First-principles data

crystal, symmetry, theory, result
Hf3O4H4, I4/mmm, HSE06, theoretical electronic band gap 0.1 eV
Lu₂MgTaO₅N, "Pc, no. 7", r2SCANh, formation energy per atom -3.1 eV atom⁻¹